Computed values

optB88-vdW predicts that Cu3S4Zr (space group #215) has a heat of formation of -0.73 eV per atom.

LAK predicts that V6NiPt (space group Pm-3) (remark: doubtful: it includes the strain energy of another functional's geometry) has a heat of formation of -0.29 eV per atom.